Calculated properties

* Si at the Σ27 (115)[1-10] symmetric tilt grain boundary in fcc Cu, substituting on the most open Cu site, one solute atom per 1.00 nm²: r2SCAN (remark: this method missed its lab check) segregation energy relative to a substitutional site in bulk Cu (negative = favorable segregation) 0.17 eV